Simulation summary

vdW-DF-cx run on Sc3CoAu2 in No. 123 (remark: doubtful: it includes the strain energy of another functional's geometry) finished: formation energy = -0.7 eV per atom